Calculated properties

crystal	symmetry	method	formation energy [eV per atom]
Ca1 Co2 Ni1 O6	C2/m	r2SCAN	-1.70
rock-salt LaO	Fm-3m	r2SCAN	-3.06
PF3 (trifluorophosphine)	P2_13	r²SCAN+rVV10	-2.50
MgSc3N3	I-43m	r2SCAN	-1.70